Simulation summary

cation–anion codoped Pca2₁ ZrO₂ (Ga on 3.12% of cation sites, F on 1.56% of anion sites), cell relaxed to zero stress, single Zr₃₁GaO₆₃F SQS, all units switched together through Pbcm, oxygen penetrating the cation planes by r²SCAN+rVV10 (remark: not checked against measurements) → polarization reversal barrier 121.7 meV per formula unit, energy offset of the reversed-polarization state from the starting state, without dopant migration 0.1 meV per formula unit, P_s = ΔP/2 along the c axis 68.3 μC/cm2
isolated Ne⁰–Al⁰ atom pair, lowest-energy state found, classical scattering from the repulsive branch, as a function of c.m. collision energy by scalar-relativistic MP2 (remark: not checked against measurements) → MTCS at 100 eV 2.22 Å², MTCS at 300 eV 1.23 Å², MTCS at 1000 eV 0.492 Å², MTCS at 3000 eV 0.196 Å²
amorphous InGaZnO4 of low density (5.53 g/cm³), 12 O atoms (those within 4 Å of the defect) at an O vacancy (charge 0; the missing O was bonded to 3 In and 1 Zn; nearest metals In at 1.7 Å, Zn at 2.0 Å, In at 2.5 Å, In at 2.9 Å and In at 2.9 Å) by r²SCAN (remark: not checked against measurements; a learned potential made the glass) → average initial-state O 1s BE shift vs. the same atoms in the defect-free cell 0.01 eV
PF₃* on P-precovered Rh(111), 5.1 P nm⁻², periodic surface cell of 1.57 square nanometres by rev-vdW-DF2 (remark: the surface itself rearranges) → shortest P–Rh bond length between adsorbate and surface 2.16 Å, F–P bond length in the adsorbate 1.58 Å
bcc Mo(110) / CrB-type HfAl(001) junction, bottom layer first, 12 lower to 5 upper surface cells, strain at most 2.6%, close-packed rows parallel by RPBE (remark: the same calculation in r2SCAN missed its lab check; an idealized interface) → W_ad (HfAl on Mo) 3.31 J m⁻²
gaseous AlCl2(NHtBu), name: (tert-butylamido)dichloroaluminium by binary-encounter-Bethe (BEB) theory on Hartree-Fock orbitals with an ωB97M-V threshold (remark: not checked against measurements) → peak total electron-impact ionisation cross-section 20.9 Å², electron ionization (EI) cross-section peak energy 74 eV
a-Al₂O₃ (7.2 OH/nm²), reaction O-H* + MoO2Cl2 → O-MoO2Cl* + HCl at a full inhibitor layer of pyrrole (bound by pyrrole + OH* → C4H4N* + H2O; 2.7 per nm²), less one molecule per cell,, 1.11 nm² periodic slab model by rev-vdW-DF2//r²SCAN+rVV10 (remark: not checked against measurements; one patch of a glass that a learned potential made; the slab has a lower form) → reaction energy from the separated reactants to the adsorbed products -0.55 eV, overall energy change of reaction from isolated reactants to isolated products -0.04 eV
anatase TiO2 (I41/amd), interstitial Ar by r²SCAN → Bader charge on Ar for defect charge state q = 0 -0.05 e
wurtzite Zn0.67Mg0.33O with Zr on 2.08% of the cation sites and compensating vacancies on 2.08% of the cation sites, stress-free, one quasi-random Zn30Mg16ZrO48 cell by r²SCAN+rVV10 (remark: the same calculation in HSE06 missed its lab check) → computed band-gap energy (counting any defect levels) 1.87 eV
zinc-blende AlP (F-43m), interstitial N by r²SCAN with HSE06 band edges (remark: a lower state may be missing; a charge may not be stable) → charge-state transition level (+2/+1) referenced to the VBM 0.22 eV, charge-state transition level (+2/+1) under the CBM 2.06 eV
solid Si4O4Cl8 (SMILES Cl[Si]1(Cl)O[Si](Cl)(Cl)O[Si](Cl)(Cl)O[Si](Cl)(Cl)O1), molecular solid, P1̄, 1 f.u. per primitive cell by r²SCAN+rVV10//rev-vdW-DF2 (remark: the same calculation in rev-vdW-DF2 missed its lab check on differences between like compounds; melting and decomposition are ignored; a very soft mode may overstate the entropy and pressure) → vapour pressure at 25 °C expressed as log₁₀(p/Pa) -0.8, vapour pressure at 75 °C expressed as log₁₀(p/Pa) 1.9, vapour pressure at 125 °C expressed as log₁₀(p/Pa) 3.9, subl. temp. (VP = 1 mmHg) 354 K
N-for-O substitution in amorphous In-Zn oxide with 1 In to every 3 Zn, on a fourfold-coordinated O site with Zn (1.98, 2.03, 2.04 Å) and In (2.06 Å) neighbors in the pristine host by HSE06 (remark: a learned potential made the glass; not checked against measurements, and a related check on crystals missed; a single hole may be bound too weakly; one site in one model) → effective correlation energy U -0.17 eV
one Au atom on free-standing graphene with a single C vacancy, at 2% biaxial tension by HSE06+rVV10 on r²SCAN+rVV10 geometries (remark: the same calculation in r2SCAN+rVV10 missed its lab check) → E_sheet + E_free atom − E_sheet+atom at the most stable site 3.13 eV, transition-state energy for penetration relative to the free atom -1.25 eV, most favourable site energy, adatom on the perfect sheet taken as zero -2.79 eV, relative energy of the pass-through transition state (zero: adatom on pristine sheet) -0.91 eV
a-Ta₂O₅ (4.7 OH/nm²), MoO2Cl2 adsorbed on a full inhibitor layer of acetic acid (bound by AcOH + OH* → C2H3O2* + H2O; 3.9 per nm²), less one molecule per cell,, cell footprint 1.27 nm², gas pressure set to 10 Pa by transition-state theory on r²SCAN+rVV10 (remark: not checked against measurements; one patch of a glass that a learned potential made; the slab has a lower form; with estimated vibrations) → lg θ_eq for molecular adsorption at 400 °C, with no reactions considered -1.2
O–H⁺ bonded proton at the (110)-plane 180° domain wall in Pca2₁ orthorhombic HfO₂, with the tetragonal pattern reversed and the polar layers in register, charge +1, defect at (0.25, 0.75, 0.25) of the non-polar parent's cell, 3-fold O site, one defect per 73 Å² of wall, wall moving with oxygen crossing the cation plane by LDA on r²SCAN+rVV10 geometries (remark: not checked against measurements; depends on the cell's width; a lower path may be missing; uncorrected for its images' field, which can attract the wall) → activation energy of the single wall step that crosses the defect, taken in the easier direction 0.224 eV, domain-wall step barrier through the defect, harder direction 0.334 eV, largest overall uphill energy for the domain wall to get past the defect, easier of the two directions 0.436 eV, overall migration barrier of the domain wall past the defect in the harder direction 0.437 eV
an isolated pair of neutral B and Te atoms, lowest electronic state found, spin-unrestricted by scalar-relativistic r²SCAN → ⟨S²⟩ value at R = 0.15 Å 0.75, ⟨S²⟩ value at R = 0.2 Å 0.75, ⟨S²⟩ value at R = 0.25 Å 0.75, ⟨S²⟩ value at R = 0.3 Å 0.75, ⟨S²⟩ value at R = 0.35 Å 0.75, ⟨S²⟩ value at R = 0.4 Å 0.75